anatase-type TiO2 containing 1 interstitial Li and 1 Ti-site La for every 16 formula units, most stable arrangement identified, P1 cell fully relaxed at 0 GPa, ideal anatase axis convention with a ≤ b by PBEsol on r2SCAN+rVV10 geometries (remark: not checked against measurements) => average BEC of O along a -3.07 e, mean Born effective charge Z*_bb of O -3.06 e, mean Z*_cc(O) -2.73 e, average BEC of Li along a 0.99 e, mean Born effective charge Z*_bb of Li 0.97 e, mean Z*_cc(Li) 0.93 e
silicon-I, Cd at a substitutional site (CdSi), total magnetic moment 3 μB for q = +1 and 2 μB for q = 0 by HSE06 (remark: the spin is unsure; from an extrapolated curve; such barriers missed their lab check, and real ones can be far lower) => classical electron capture barrier at charge +1 from the configuration coordinate diagram 1.43 eV, classical barrier for hole capture at charge state 0 (configuration-coordinate diagram) 0.01 eV
N2O(ads) → N2(ads) + O(ads) on acetylacetonate-covered Mo(110) (2.3 ligands/nm²), 1.75 nm² cell, acac: acetylacetonate by rev-vdW-DF2 (remark: not checked against measurements; the layer rearranges into a higher form than its reference, and a lower one may exist; an adsorbed state may be short-lived; it may split as it lands; the layer has a lower arrangement that the search missed) => reaction energy for separately adsorbed reactants and products -2.93 eV
aluminum arsenide [F-43m], (110)[1-10] shear loading, all other σ_ij = 0 by RPBE (remark: the same calculation in r2SCAN missed its lab check; another distortion may set in much earlier) => theoretical strength in shear τ_th (first local maximum of the Cauchy stress) 6.59 GPa
ruthenium metal [P63/mmc], pair of substitutional tungsten (replacing ruthenium) and interstitial nitrogen atoms, periodic simulation cell of 96 sites by RPBE on rescaled r2SCAN geometries (remark: not checked against measurements; only an order of magnitude, with no vibrational entropy) => log10 of the equilibrium association constant K = [XY]/([X][Y]) in dilute solution at 100 °C (pair and free-solute concentrations per host atom) 5.0, log10 of the equilibrium association constant K = [XY]/([X][Y]) in dilute solution at 400 °C (pair and free-solute concentrations per host atom) 3.1
the gas-phase reaction Hf(CH3)2Cp2 + Si(OH)3(Si(OH)3) → Hf(Si(OH)3)(CH3)Cp2 + Si(OH)3(CH3), second reactant: a molecular model of an oxygen vacancy, which is an Si-Si bond; surface modeled: silica by ωB97X-D3(BJ) (remark: another of the model's groups binds in the highest saddle, which may lie too low) => S(TS) − ΣS(isolated starting reactants) at 298 K and 1 bar for step 2 of 2 on the singlet path -239.5 J/(mol K), change in zero-point energy from the free reactants to the transition state of step 2 of 2 on the singlet surface 16.9 kJ/mol
hydroxylated (-111)-oriented monoclinic HfO2 surface with 2.3 × 10¹⁴ terminal and 2.3 × 10¹⁴ bridging OH per cm², band of the Hf-O stretch of OH bonded to two Hf (mixed with the bend of OH bonded to two Hf; antisymmetric Hf-O stretch of O bonded to four Hf; the higher in wavenumber of 2 such; one mode per cell) at the reacting site after the step O-HfCl3* + H2O → O-HfCl2(OH)* + HCl (earlier: HfCl4 binds at O-H and loses Cl as HCl), 1.3 nm² supercell by PBEsol (remark: not checked against measurements; the product may have lower forms) => out-of-plane IR intensity per cell 7.3 km/mol
amorphous In-Ga-Zn oxide (In:Ga:Zn = 2:3:1), O atom (bonded to 3 Ga at 1.85 to 1.96 Å), defect-free, quenched sample 3 by LAK on r2SCAN geometries (remark: such values missed their lab check; a learned potential made the glass) => electric quadrupole coupling constant C_Q of the O-17 nucleus 6.06 MHz
amorphous gallium zinc oxide with an atomic Ga:Zn ratio of 1:2, Zn atom (bonded to 4 O; 3.90 Å from the defect) at interstitial H (charge -1; as a hydroxyl; nearest metals Zn at 2.5 Å, Ga at 2.5 Å, Zn at 2.6 Å, Zn at 2.7 Å and Zn at 3.0 Å) by HSE06 on r2SCAN geometries (remark: such values missed their lab check; a learned potential made the glass; metals trap two of the electrons, and in HSE06 such forms are almost never as stable as charge +1; includes a lasting rearrangement of the glass) => QCC C_Q for Zn-67 29.5 MHz
reaction cyclo[CH2CH2CHCHCH]* → CpH* + H* on Al/Cu-terminated η2-CuAl(001) (axes b < c < a) by r2SCAN+rVV10//rev-vdW-DF2 (remark: the same calculation in rev-vdW-DF2 missed its lab check) => energy barrier for the surface reaction from the adsorbed initial state 1.13 eV
bare Ag(111), C atom (in C2H5Zn; bonded to 2 H, C and Zn) of the adsorbed product of the step ZnEt2 → ZnEt* + Et*, coverage 0.87 per nm² by r2SCAN ΔSCF on r2SCAN+rVV10 geometries (remark: not checked against measurements; the product may have lower forms) => core-level C 1s binding-energy shift (relative to C bonded to 2 H, C and Zn in gaseous ZnEt2, after adding the adsorbate-free surface's work function) -1.78 eV, initial-state part of the C 1s shift (relative to C bonded to 2 H, C and Zn in gaseous ZnEt2, after adding the adsorbate-free surface's work function) 0.47 eV, final-state (screening) part of the C 1s shift (relative to C bonded to 2 H, C and Zn in gaseous ZnEt2, after adding the adsorbate-free surface's work function) -2.25 eV
α-arsenic selenide, interstitial Cl (Cl_i) by r2SCAN+rVV10 (remark: the guest may have taken a host atom's site; this charge state isn't settled) => Q_Bader(Cl), q = +3 -0.47 e